CHGNet 0.3.0 (machine-learned potential) gives intermetallic PtCu (P3m1, trigonal) (+0.75% equibiaxial strain in (0001)) an atomic volume of 14.1 A^3/atom. rev-vdW-DF2 predicts that Ge4STe3 (Pm) (+4.5% biaxial strain in the (010) plane) has a half-trace of the in-plane stress tensor (compression negative) of 1.464 GPa.